Simulation summary

Neutral Ru on the Ag site (Ru_Ag) in tetragonal Ru6IrAg [P4/mmm, no. 123] (supercell size: 32 atoms) was studied in PBEsol, where its DOS near EF (about ±0.4 eV) equals 1.106 states/eV per atom.
A Nb atom occupying a Ta lattice site (Nb_Ta) in cubic ScTaFe4 [F-43m, no. 216] (1 of 4 replaced) was studied in r2SCAN, where its DOS near EF (about ±0.4 eV) equals 0.558 states/eV per atom, its spin polarization near EF equals 6.29 %, its cell spin magnetic moment equals 28.9 Bohr magnetons and its maximum site-projected spin moment equals 2.450 Bohr magnetons.
A W atom occupying an Al lattice site (W_Al) in A15 Mo3Al (1 of 8 replaced) was studied in optB88-vdW, where its DOS near EF (about ±0.4 eV) equals 0.540 states/eV per atom.
orthorhombic NbMoPt4 [Pmmm, no. 47] was studied in r2SCAN-L, where its DOS near EF (about ±0.4 eV) equals 0.620 states/eV per atom.
Within r2SCAN, hexagonal Ti4SnN2O [P-6m2, no. 187] is found to have a DOS near EF (about ±0.4 eV) of 0.514 states/eV per atom.
A Ta atom occupying a Re lattice site (Ta_Re) in tetragonal Ba2CaReO6 (1 of 4 replaced) was studied in r2SCAN, where its DOS near EF (about ±0.4 eV) equals 0.355 states/eV per atom.
A neutral S-on-Ge antisite in Y6Ge2Se3S [P-1] (36-atom cell) was studied in PBEsol, where its DOS near EF (about ±0.4 eV) equals 0.313 states/eV per atom.
Within WC, monoclinic Au7Ag3 [C2/m, no. 12] is found to have a DOS near EF (about ±0.4 eV) of 0.270 states/eV per atom.
A neutral Au vacancy (site 2 of 5) in Au12AgZn3 [P4/mmm] (32-atom cell) was studied in r2SCAN+SOC, where its DOS near EF (about ±0.4 eV) equals 0.284 states/eV per atom.
Within HSE06, monoclinic MgAgSe2O6 [C2/m, no. 12] is found to have a DOS near EF (about ±0.4 eV) of 0.173 states/eV per atom.
Si substituting for In in Mg4In3 [P63/m] (8.33% Si) was studied in r2SCAN+SOC, where its DOS near EF (about ±0.4 eV) equals 0.380 states/eV per atom.
Ir substituting for Ti in NiAs-type TiSe [P63/mmc] (1 in 18) was studied in PBEsol, where its DOS near EF (about ±0.4 eV) equals 0.684 states/eV per atom.
A neutral Pt vacancy (V_Pt) (site 3 of 4) in tetragonal Ta2Pt9Ag [P4/mmm, no. 123] (supercell size: 24 atoms) was studied in r2SCAN-L, where its DOS near EF (about ±0.4 eV) equals 0.448 states/eV per atom.
Within r2SCAN, a neutral Sn vacancy (V_Sn) (site 3 of 3) in hexagonal SrNb6Sn6 [P6/mmm, no. 191] (supercell size: 26 atoms) is found to have a DOS near EF (about ±0.4 eV) of 0.504 states/eV per atom.
Within HSE12s, CsCl-type RuSi [Pm-3m] is found to have a DOS near EF (about ±0.4 eV) of 0.103 states/eV per atom.
Within HSE06, In substituting for Ag in Sr7Ag3 [P63mc] (1 in 12) is found to have a DOS near EF (about ±0.4 eV) of 0.737 states/eV per atom.
G-phase MnAl12 was studied in LDA, where its DOS near EF (about ±0.4 eV) equals 0.309 states/eV per atom.
A neutral In vacancy (V_In) (next to 5 In) in tetragonal BaZnIn6 [P4/mmm, no. 123] (supercell size: 32 atoms) was studied in LDA, where its DOS near EF (about ±0.4 eV) equals 0.327 states/eV per atom.
A neutral Nb-on-Fe antisite (site 2 of 3) in Ta2NbFe9 [R-3m] (36-atom cell) was studied in r2SCAN, where its DOS near EF (about ±0.4 eV) equals 0.816 states/eV per atom, its spin polarization near EF equals -0.08 %, its cell spin magnetic moment equals 50.69 Bohr magnetons and its maximum site-projected spin moment equals 2.521 Bohr magnetons.
Within r2SCAN, a Ti atom occupying a Zr lattice site (Ti_Zr) (site 1 of 3) in monoclinic Zr5Ga2C3 [C2/m, no. 12] (1 of 15 replaced) is found to have a DOS near EF (about ±0.4 eV) of 0.300 states/eV per atom.
An Ag atom occupying an In lattice site (Ag_In) in monoclinic CuIn2Bi2 [C2/c, no. 15] (1 of 12 replaced) was studied in HSE06, where its DOS near EF (about ±0.4 eV) equals 0.352 states/eV per atom.
Within PBEsol, orthorhombic Ca2Sc2AlZn7 [Cmm2, no. 35] (closely spaced impurity pair) (remark: doubtful: the average over energy may be far from the value at the Fermi level itself, and can even change the other way) is found to have a DOS near EF (about ±0.4 eV) of 0.575 states/eV per atom.
Within PBEsol, a Zr atom occupying a Pt lattice site (Zr_Pt) (next to 12 Pt) in cubic Pt7Cu [Fm-3m, no. 225] (1 of 28 replaced) is found to have a DOS near EF (about ±0.4 eV) of 1.052 states/eV per atom.
Within HSE06, a neutral Sc vacancy (V_Sc) (next to 3 Al, 7 Ga and 3 Pt) in monoclinic ordered ScPtGa1.5Al0.5 [Cm, no. 8] (supercell size: 32 atoms) is found to have a DOS near EF (about ±0.4 eV) of 0.371 states/eV per atom.